B2 VRu (Pm-3m), Ge replacing vanadium (Ge<sub>V</sub>), 12.5% Ge / DFT-PBEsol / D(E) averaged from about 0.4 eV below to about 0.4 eV above E<sub>F</sub> 1.317 states/eV per atom